DFT results

indium gallium aluminum nitride (InGa3Al2N6) (#156), ε_biax = -1.5% in the (0001) plane by PET-OMAD-S+D3(BJ) (machine-learned potential) → cell volume per atom 11 Å³/atom